InAl7N8 [Cm], Be on In's site, an ordered alloy by HSE06 (remark: not checked against measurements) -> ZPL energy for electron capture by the 0 charge state 3.52 eV, structural relaxation energy after a defect of charge 0 captures an electron 1.16 eV, mean energy of the phonons coupled to electron capture by a center of charge 0 63 meV, S (Huang–Rhys, lower bound) for e⁻ capture at q = 0 18.4, classical ΔEb for nonradiative electron capture at charge 0 1.20 eV, peak emission energy Eem for electron capture at charge 0 (if radiative) 2.36 eV